Calculated properties

[PET-MAD-S 1.6 (machine-learned potential)] Hf3TiO8 (I-42m), +2.4% uniaxial strain along [110]: energy relative to the unstrained cell = 0.694 meV/atom, uniaxial stress, positive in tension = 1.418 GPa
[DFT-PBE] indium sulfide (R-3c), +2.4% equibiaxial strain in (0001): energy relative to the unstrained cell = 10.63 meV/atom, mean in-plane stress, positive in tension = 3.048 GPa
[revPBE] Bi2 Ge1 Te4, free-standing 2D crystal, +6% equibiaxial in-plane strain: energy relative to the unstrained cell = 43.37 meV/atom, mean in-plane stress, positive in tension = 4.321 N/m
[DFT-PBEsol] MgCo6Ge6 (magnesium cobalt germanide) (P6/mmm), -3% equibiaxial strain in (0001) (remark: doubtful): energy relative to the unstrained cell = 28.33 meV/atom
[MACE-MPA-0 (machine-learned potential)] TiVO4 (titanium vanadium oxide) (P21/m), -1.5% equibiaxial strain in (100): energy relative to the unstrained cell = 3.420 meV/atom, mean in-plane stress, positive in tension = -2.150 GPa
[DFT-PBEsol] Bi1 Sb1 Se4 Tl2 (C2/m), +2% equibiaxial strain in (010): energy relative to the unstrained cell = 5.356 meV/atom, mean in-plane stress, positive in tension = 1.505 GPa
[DFT (LDA)] wurtzite SiGe (P63mc), +2.4% biaxial strain in the (11-20) plane, other dimensions held: energy relative to the unstrained cell = 15.04 meV/atom, mean in-plane stress, positive in tension = 4.493 GPa
[MACE-MPA-0 (machine-learned potential)] Pt2GeSi (Pmc21), +3.38% shear strain between [001] and [100]: energy relative to the unstrained cell = 2.620 meV/atom, shear stress = 1.546 GPa
[DFT-PBEsol] Al2 As5 In4 Sb1 (Cm), -1% equibiaxial strain in (100): energy relative to the unstrained cell = 2.206 meV/atom, mean in-plane stress, positive in tension = -1.166 GPa
[GFN1-xTB (tight binding)] titanium dioxide (P3121), +2.4% equibiaxial strain in (0001): energy relative to the unstrained cell = 3.599 meV/atom, mean in-plane stress, positive in tension = 1.409 GPa
[GFN1-xTB (tight binding)] Al3 As1 P2 (P3m1), -1.2% axial strain in the [0001] direction: energy relative to the unstrained cell = 1.117 meV/atom, uniaxial stress, positive in tension = -1.390 GPa
[SevenNet-0 (machine-learned potential)] Mo4MnFeB4 (molybdenum manganese iron boride) (P4/m), +3% equibiaxial strain in (001), other strain components zero: energy relative to the unstrained cell = 36.00 meV/atom, mean in-plane stress, positive in tension = 17.39 GPa
[GFN1-xTB (tight binding)] ordered Ga0.75Al0.25N (Cm), +2.4% axial strain in the [001] direction: energy relative to the unstrained cell = 3.252 meV/atom, uniaxial stress, positive in tension = 3.382 GPa
[MACE-MPA-0 (machine-learned potential)] NiAg11Sn3Sb (nickel silver tin antimonide) (Pm), -1% equibiaxial strain in (100): energy relative to the unstrained cell = 0.828 meV/atom, mean in-plane stress, positive in tension = -0.704 GPa
[PET-OMAD-S (machine-learned potential)] Al1 Ga1 N1 P1 (Pmm2), -0.75% axial strain in the [100] direction: energy relative to the unstrained cell = 0.503 meV/atom, uniaxial stress, positive in tension = -1.313 GPa
[DFT (LDA)] C7 Ge1 Si6 Sn2 (P3m1), +2.4% equibiaxial strain in (0001), other strain components zero (remark: doubtful): energy relative to the unstrained cell = 17.48 meV/atom
[PET-OMat-S (machine-learned potential)] Ba2SnTiO6 (barium tin titanium oxide) (P4/mmm), +2% axial strain in the [100] direction: energy relative to the unstrained cell = 3.432 meV/atom, uniaxial stress, positive in tension = 3.865 GPa
[DFT (LDA)] HfSSe (P3m1), +1.5% biaxial strain in the (0001) plane: energy relative to the unstrained cell = 4.763 meV/atom, mean in-plane stress, positive in tension = 2.304 GPa
[DFT (LDA)] indium monoselenide, free-standing 2D crystal, +3% equibiaxial in-plane strain: energy relative to the unstrained cell = 13.65 meV/atom, mean in-plane stress, positive in tension = 2.003 N/m
[PET-OMAD-S (machine-learned potential)] Pb1 S1 Se1 Sn1, free-standing 2D crystal, +1.5% equibiaxial in-plane strain: energy relative to the unstrained cell = 4.504 meV/atom, mean in-plane stress, positive in tension = 1.051 N/m
[SevenNet-l3i5 (machine-learned potential)] Ge1 Hf4 O16 Si1 Sn2 (P-4m2), +0.8% axial strain in the [110] direction: energy relative to the unstrained cell = 0.295 meV/atom, uniaxial stress, positive in tension = 0.959 GPa
[MACE-MPA-0 (machine-learned potential)] ordered Ta0.5Nb0.5N (P-6), under +2.25% shear between [11-20] and [1-100]: energy relative to the unstrained cell = 1.408 meV/atom, shear stress = 1.743 GPa
[Stillinger-Weber (force field)] Zn2SSe (P3m1), -3% biaxial strain in the (0001) plane: energy relative to the unstrained cell = 18.61 meV/atom, mean in-plane stress, positive in tension = -5.194 GPa
[MACE-MPA-0 (machine-learned potential)] NbHf3O8 (niobium hafnium oxide) (P2/m), +3% uniaxial deformation along [010], cell otherwise fixed: energy relative to the unstrained cell = 13.40 meV/atom, uniaxial stress, positive in tension = 11.04 GPa
[PET-OMat-S (machine-learned potential)] Li4CaMgSi2 (lithium calcium magnesium silicide) (R3m), +2% equibiaxial strain in (0001), other strain components zero: energy relative to the unstrained cell = 4.376 meV/atom, mean in-plane stress, positive in tension = 1.775 GPa
[EAM (force field)] Fe2W (P63/mmc), +1.2% shear strain between [0001] and [1-100]: energy relative to the unstrained cell = 0.518 meV/atom, shear stress = 1.081 GPa
[DFT-r2SCAN] Al4P2AsSb (Pmm2), -2% biaxial strain in the (010) plane: energy relative to the unstrained cell = 9.206 meV/atom, mean in-plane stress, positive in tension = -3.269 GPa
[PET-OMAD-S (machine-learned potential)] Y3TlZnP4 (P-43m), +0.8% biaxial strain in the (001) plane: energy relative to the unstrained cell = 0.735 meV/atom, mean in-plane stress, positive in tension = 0.510 GPa
[DFT-PBE] ordered Sn0.25Si0.75 (P-4m2), +3% equibiaxial strain in (001): energy relative to the unstrained cell = 15.81 meV/atom, mean in-plane stress, positive in tension = 3.418 GPa
[DFT-PBEsol] HfSn3S8 (hafnium tin sulfide), free-standing 2D crystal, +2% equibiaxial in-plane strain: energy relative to the unstrained cell = 7.716 meV/atom, mean in-plane stress, positive in tension = 1.601 N/m
[DFT-PBEsol] cooperite (platinum(II) sulfide), -3% equibiaxial strain in (100): energy relative to the unstrained cell = 34.31 meV/atom, mean in-plane stress, positive in tension = -10.33 GPa
[DFT-PBE] CuAu-ordered Ga0.5Al0.5As (P-4m2), -2% equibiaxial strain in (001): energy relative to the unstrained cell = 6.715 meV/atom, mean in-plane stress, positive in tension = -2.290 GPa